WC run on SiSn [P6_3mc], (0001) biaxial strain, ε = +3% finished: energy difference ΔE with respect to the unstrained lattice = 20.06 meV per atom, average in-plane stress (tensile positive) = 3.705 GPa
LDA run on CsNa2P [Fm-3m] finished: volume = 25.3 Å3/atom
RPA@r2SCAN run on MgTaRuPt [F-43m] finished: formation energy = -0.47 eV per atom
r²SCAN run on Sc2CrIr9 [P4/mmm] finished: net spin moment = 0.07 μB/atom
mBEEF run on Ti2Fe2RhPdAl2 [P-4m2] finished: near-Fermi-level density of states (DOS, window half-width ≈ 0.2 eV) = 0.312 states/eV per atom, DOS spin polarization near E_F = 86.95 %, largest local magnetic moment (spin contribution) = 1.043 μB
HSE06 run on La3Ni2S6 [I4/mmm] finished: formation energy = -1.70 eV per atom
r²SCAN run on NaFeCr2O8 [C2/m] finished: volume = 13.3 Å3/atom
r²SCAN run on LiZrPd2 [P6_3/mmc] finished: bulk modulus B_0 = 120 GPa
PET-OMat-S (machine-learned potential) run on Ba2Pd3As3 [Immm] finished: formation energy = -0.82 eV per atom
PET-MAD-S 1.6 (machine-learned potential) run on Ba3LaTa4Ir4 [I4mm] finished: lowest optical phonon frequency at Γ (imaginary shown as negative) = 43.77 cm⁻¹
HSE06 run on Y3TaO7 [Cmcm] finished: theoretical E_gap = 5.07 eV
r²SCAN run on Hf6VCrMn8 [I4/mmm], on the lattice of Ti6VCrMn8 (remark: doubtful) finished: polycrystalline transverse sound velocity = 2.847 km s⁻¹, Debye temperature derived from elastic moduli = 409.1 K
r2SCAN+rVV10 run on CoPdS2 [P-6m2] finished: formation energy = -0.25 eV per atom
r²SCAN run on rock salt BaO, [001], [110] shear strain component = +1.5% (remark: doubtful) finished: CBM effective mass = 0.50 m₀; vs experiment: unstrained BaO (phase not stated): electron mass = 0.59 m_e (600 K, Hall mobility)
HSE06 run on Ca2MgGeN [P4/mmm] finished: lowest optical phonon frequency at Γ (imaginary shown as negative) = 52.13 cm⁻¹
r2SCAN+D3(BJ) run on Hf3S5Te [P3m1], +3% shear strain between [11-20] and [0001] finished: near-Fermi-level density of states (DOS, window half-width ≈ 0.2 eV) = 0.188 states/eV per atom, energy difference ΔE with respect to the unstrained lattice = 0.657 meV per atom, τ = 0.295 GPa
PBEsol run on FeCo3 [Pm-3m] finished: lattice parameter a = 3.492 Å
vdW-DF-cx run on KLiSeO4 [I-4m2] (remark: doubtful: it includes the strain energy of another functional's geometry) finished: relative energy E_rel (reference: F-43m ordering) = 511.9 meV per atom
r2SCANh run on In4Ga2P5As [P3m1], +3% strain applied along the [1-100] axis finished: theoretical E_gap = 0.85 eV
r²SCAN run on Cs2Te3 [Cmc2_1] finished: longest Cs bond length in the first coordination shell = 4.154 Å
r²SCAN run on Y3Sc2SiTe5 [C2/m], (010) biaxial strain, ε = -1.6% finished: near-Fermi-level density of states (DOS, window half-width ≈ 0.4 eV) = 0.285 states/eV per atom, energy difference ΔE with respect to the unstrained lattice = 6.743 meV per atom, average in-plane stress (tensile positive) = -2.401 GPa
r²SCAN run on scheelite-type PbWO4 finished: CBM effective mass = 1.02 m₀
MACE-MPA-0 (machine-learned potential) run on Ti2TaAlIr4Ru8 [Fmm2] (remark: without LO-TO splitting) finished: ω_max(Γ) = 262 cm⁻¹
PBEsol run on Pb3Cd2Se5 [R-3m] finished: theoretical E_g (direct) = 0.387 eV